First-principles data

According to GGA-PBEsol, lanthanum-substituted ZrO2 in the polar oIII phase (Pca2_1, 12.5 cat.% dopant aggregated on neighboring cation sites, compensated by V_O on 3.12% of the O sublattice) (Zr28La4O62 supercell, zero stress) (remark: not checked against measurements; the polar phase is strongly distorted) has a calculated electronic band gap (counting any defect levels) of 3.57 eV.

At the optB86b-vdW level, a 5-layer stack of BN in Ab Bc Cb Ba Ac stacking (anion positions in capital letters, lowest atomic plane first) (remark: not checked against measurements) shows a calculated electronic band gap of 4.02 eV.

According to HSE06 on r²SCAN+rVV10 geometries, polar orthorhombic (Pca21) ZrO2 with Ga on 3.12% of the cation sites and Ta on 3.12% of the cation sites (stress-free, one quasi-random Zr30GaTaO64 cell) (remark: not checked against measurements) has a calculated electronic band gap (counting any defect levels) of 5.23 eV.

At the optB88-vdW//rev-vdW-DF2 level, rhombohedral aluminium carbide (R-3m, No. 166) (remark: on a k-mesh that can miss the band edges) shows a calculated electronic band gap of 1.51 eV. As measured, it has a band gap of 3.0 eV (approximate value).

According to HSE06, La-W co-doped m-ZrO2 (P21/c), 6.25 cat% La and 3.12 cat% W (zero external stress, random alloy modelled by one Zr29La2WO64 SQS) (remark: not checked against measurements) has a calculated electronic band gap (counting any defect levels) of 4.37 eV.

At the HSE06 on r²SCAN+rVV10 geometries level, wurtzite Al0.75Sc0.25N with 16.7% Y on the cation sublattice ((0001)-oriented film at -1% biaxial strain, single Al28Sc12Y8N48 special quasirandom structure, lowest unconstrained polarization-switching path found for 48 formula units) shows a calculated electronic band gap (at the transition state) of 3.84 eV.

According to HSE06 on r²SCAN+rVV10 geometries, Hf0.5Zr0.5O2:Y (6.25 cat%) in the monoclinic P21/c phase with compensating V_O on 1.56% of sites (+1% biaxial strain relative to the polar phase's (111) plane, lowest-energy orientation for this phase, one Hf15Zr15Y2O63 SQS cell) (remark: not checked against measurements; the monoclinic phase is strongly distorted) has a calculated electronic band gap (counting any defect levels) of 5.43 eV.

At the HSE06 on r²SCAN+rVV10 geometries level, polar orthorhombic ZrO2 (space group 29) with cation-site Al at 12.5% and compensating O vacancies on 3.12% of the O sublattice (σ = 0, Zr28Al4O62 SQS (one configuration), lowest path found for P reversal of 32 f.u., no constraint on the path) (remark: the polar phase is strongly distorted) shows a calculated electronic band gap (at the transition state) of 5.14 eV.

At the HSE06 level, dual cation-doped m-ZrO2 (P21/c) with Al on 6.25% and Ge on 3.12% of cation sites and charge-compensating vacancies on 1.56% of O sites (zero external stress, random alloy modelled by one Zr29Al2GeO63 SQS) (remark: not checked against measurements) shows a calculated electronic band gap (counting any defect levels) of 5.19 eV.

At the RPBE//rev-vdW-DF2 level, AlCl3 (C2/m) (remark: on a k-mesh that can miss the band edges) shows a calculated electronic band gap of 5.28 eV.

At the LDA level, the tetragonal P42/nmc phase of Hf0.5Zr0.5O2 with La (6.25% of cation sites) and Sc (6.25% of cation sites), charge-balanced by vacancies on 3.12% of the O sublattice (zero external stress, random alloy modelled by one Hf14Zr14La2Sc2O62 SQS) (remark: not checked against measurements) shows a calculated electronic band gap (counting any defect levels) of 3.92 eV.

According to HSE06 on r²SCAN+rVV10 geometries, GaN in the flat-layer P6_3/mmc-type hexagonal structure (planarity imposed), 41.7% of cation sites occupied by Sc (lattice-matched in plane to wurtzite (0001), biaxially strained by 0%, one SQS supercell (Ga28Sc20N48)) (remark: this method missed its lab check) has a calculated electronic band gap (counting any defect levels) of 3.01 eV.

At the HSE06 on r²SCAN+rVV10 geometries level, NaCl-type MgO with 1 Be substituted for Mg per 16 formula units ((001) thin film, +1% in-plane biaxial strain, Cm symmetry) (remark: not checked against measurements) shows a calculated electronic band gap of 6.37 eV.

At the HSE06 level, wurtzite AlN with Sc on 33.3% of the cation sites (stress-free, one quasi-random Al32Sc16N48 cell) (remark: this method missed its lab check) shows a calculated electronic band gap (counting any defect levels) of 4.60 eV.

According to HSE06 on r²SCAN+rVV10 geometries, Y-doped polar orthorhombic ZrO2 (Pca2₁) with Y on 6.25% of cation sites, compensating vacancies on 1.56% of O sites, and the dopants filling adjacent cation planes normal to b in turn (Zr30Y2O63 supercell, zero stress) (remark: not checked against measurements) has a calculated electronic band gap (counting any defect levels) of 4.88 eV.

At the GGA-PBEsol level, monoclinic (P21/c) HfO2 with Y on 6.25% of the cation sites and F on 3.12% of the anion sites (stress-free, one quasi-random Hf30Y2O62F2 cell) (remark: not checked against measurements) shows a calculated electronic band gap (counting any defect levels) of 4.05 eV.

At the HSE06 on r²SCAN+rVV10 geometries level, tetragonal P42/nmc Hf0.5Zr0.5O2 (+1% biaxial strain relative to the polar phase's (001) plane, lowest-energy orientation for this phase, one Hf16Zr16O64 SQS cell) (remark: not checked against measurements) shows a calculated electronic band gap of 5.98 eV.

At the HSE06 on r²SCAN+rVV10 geometries level, zinc blende GaN with Ca on 16.7% of the cation sites and Si on 16.7% of the cation sites (stress-free, one quasi-random Ga32Ca8Si8N48 cell) (remark: this method missed its lab check) shows a calculated electronic band gap (counting any defect levels) of 2.70 eV.

At the r²SCAN level, the tetragonal P42/nmc phase of ZrO2 with Gd (6.25% of cation sites) and Ge (3.12% of cation sites), charge-balanced by vacancies on 1.56% of the O sublattice (zero external stress, random alloy modelled by one Zr29Gd2GeO63 SQS) (remark: not checked against measurements; 4f levels left out) shows a calculated electronic band gap (counting any defect levels) of 4.57 eV.

At the r²SCAN+rVV10 level, tetragonal P42/nmc ZrO2 (εxx = εyy = +1% referred to the polar phase's (001) plane, this phase's own lowest-energy orientation) (remark: not checked against measurements) shows a calculated electronic band gap of 4.65 eV.

According to HSE06, wurtzite AlN with 4.17% In on the cation sublattice (zero external stress, random alloy modelled by one Al46In2N48 SQS) (remark: this method missed its lab check) has a calculated electronic band gap (counting any defect levels) of 5.19 eV.

According to HSE06 on r²SCAN+rVV10 geometries, monoclinic (P21/c) ZrO2 with Gd on 6.25% of the cation sites and compensating vacancies on 1.56% of the O sites (clamped to the polar phase's (001) plane at -3% biaxial strain, in its own lowest orientation, one quasi-random Zr30Gd2O63 cell) (remark: not checked against measurements; the monoclinic phase is strongly distorted; 4f levels left out) has a calculated electronic band gap (counting any defect levels) of 5.21 eV.

According to DD-PBE0 on r²SCAN+rVV10 geometries, the rutile polymorph of TiO2 (film orientation: (111), biaxial strain: -2%, SG: C2/m) (remark: not checked against measurements) has a calculated electronic band gap of 3.01 eV.

According to r²SCAN, polar orthorhombic ZrO2 (space group 29) with cation-site Be at 3.12% and compensating O vacancies on 1.56% of the O sublattice ((001) thin film under -2% biaxial strain, one quasirandom Zr31BeO63 supercell) (remark: not checked against measurements) has a calculated electronic band gap (counting any defect levels) of 4.13 eV.